Calculations on the recoil ejection of Cl from the surface of germanium (100) (clean p(2×2) asymmetric-dimer starting surface, HCl uptake 1.6 nm⁻²) (outermost Cl atom with 1 Cl-Ge bond to the surface, 4.036 eV recoil along the outward surface normal, 1.28 nm² cell, 0 K, single trajectory) with r2SCAN molecular dynamics yield a Cl kinetic energy perpendicular to the surface at 13.11 fs of 3.11 eV, a Cl kinetic energy perpendicular to the surface at 24.1 fs of 2.25 eV, a Cl kinetic energy perpendicular to the surface at 41.7 fs of 1.37 eV, a Cl kinetic energy perpendicular to the surface at 61.5 fs of 0.89 eV and a Cl kinetic energy perpendicular to the surface at 85.7 fs of 0.64 eV.